{"formula": "3C-SiC", "sg": "F-43m", "case": "point defect Hf_C, charge +2, Hf relaxed off the site, like an interstitial beside a vacancy", "xc": "DFT-r2SCAN", "d(Hf–C) for the 3 closest C neighboring Hf or its starting site [Å]": 2.17, "k_stretch(Hf–C) for the 3 nearest C neighbouring Hf or its starting site [eV/Å²]": 10.8, "d(Hf–Si) for the 3 closest Si neighboring Hf or its starting site [Å]": 2.36, "k_stretch(Hf–Si) for the 3 nearest Si neighbouring Hf or its starting site [eV/Å²]": 17.9, "Hf–Si distance (4th nearest Si among the neighbors of Hf and of its original site) [Å]": 3.02, "stretching constant k(Hf–Si) for the 4th nearest Si among atoms neighboring Hf or its starting site [eV/Å²]": 1.5}